First-principles data

DLPNO-CCSD(T)/CBS//B3LYP-D4 plus ωB97M-V/SMD solvation run on B(OH)2-OSi(OH)3 + HF reaction in water (B–O cleavage, borosilicate glass cluster model), extra explicit waters: 2, etchant: 1 M, mechanism: associative (remark: this method missed its lab check) finished: Gibbs energy of activation at 25 °C taken as the largest increase from the reactants or any preceding minimum = 69.7 kJ/mol, log₁₀(k_TST/s⁻¹) per bond (25 °C, [etchant] = 1 M) = 0.6
rev-vdW-DF2 run on Ru(0001), with a quarter layer of O in hcp hollows (2×2), band of the antisymmetric deformation of CH3 bonded to N (mixed with the umbrella of CH3 bonded to N; the higher in wavenumber of 2 such; 16 modes per cell) at the reacting site after the step Hf(NMe2)4 → Hf(NMe2)3* + NMe2*, lateral cell size 1.0 nm² (remark: such values missed their lab check in r2SCAN+rVV10; the product may have lower forms) finished: intensity-weighted ⟨ν̃_harm⟩ = 1438 1/cm
rev-vdW-DF2 run on Mg_3/m-HfO2(-111) (clean surface), lowest total energy among the structures sampled, no cluster-surface reaction (remark: the same calculation in r2SCAN+rVV10 missed its lab check) finished: formation energy per atom relative to the bulk metal = 0.45 eV, mean adsorption energy per atom relative to free atoms (positive = exothermic) = 0.92 eV
r2SCAN meta-GGA run on hexagonal zinc oxide (ZnO) (space group P6_3mc), wurtzite-type, uniaxial deformation normal to (0001) without Poisson relaxation (remark: not checked against measurements) finished: theoretical strength σ_th without Poisson contraction (uniaxial strain, first Cauchy stress peak) = 23.7 GPa, engineering strain at the peak of the tensile stress–strain curve = 13.5 %, theoretical strength as a fraction of the constrained modulus = 0.108
RPBE on r2SCAN+rVV10 geometries run on one Sr atom on suspended single-layer 1H-WS2 with one O substituting for S on the upper side (remark: the same calculation in r2SCAN+rVV10 missed its lab check) finished: binding energy at the most stable site, relative to the free atom (positive = bound) = 0.84 eV, energy at the top of the pass-through barrier, relative to the atom far from the sheet = 7.62 eV, energy at the most stable site relative to an adatom on the pristine sheet = -0.60 eV, relative energy of the pass-through transition state (zero: adatom on pristine sheet) = 7.85 eV
r2SCAN meta-GGA run on amorphous In-Ga oxide (In:Ga = 2:1), O atom (bonded to 2 In and 1 Ga; 3.40 Å from the defect) at interstitial H (charge -1; as H on metal; nearest metals In at 1.8 Å, In at 2.0 Å, Ga at 2.4 Å, Ga at 3.3 Å and Ga at 3.6 Å) (remark: such values missed their lab check; a learned potential made the glass; usually not the lowest form at this charge) finished: ¹⁷O QCC (C_Q) = 5.11 MHz, quadrupole asymmetry parameter η = 0.53
HSE06 hybrid DFT run on amorphous Al2O3/amorphous InGaZnO4 heterostructure, added F atom (bonded to 2 Al at 1.82 to 1.88 Å with an angle of 166°; 2.9 Å into the amorphous Al2O3 from the interface) at an O vacancy with added 2 F (charge 0; 2.3 Å into the amorphous Al2O3 from the interface) in a stack (remark: one small model of the interface) finished: net charge on F from ground-state IAO population analysis = -0.50 e
r2SCAN+rVV10 run on (Mg, Hf)-codoped w-GaN with Mg on 8.33% and Hf on 8.33% of cation sites, (0001) layer, 0% biaxial strain, one quasi-random Ga40Mg4Hf4N48 structure, lowest polarization-inversion path found with no constraint on the path, 48 formula units finished: V‡ per cation site = 23.85 Å³, axial ratio c/a of the saddle-point configuration = 1.636, calculated band-gap energy (at the transition state) = 2.10 eV